Computed values

* PdGeSeS2 [C2/m], Gd-for-Pd substitution: hybrid DFT (HSE06) (remark: 4f levels left out) transition level above valence band (+1/0) 1.61 eV, transition level below conduction band (+1/0) 0.43 eV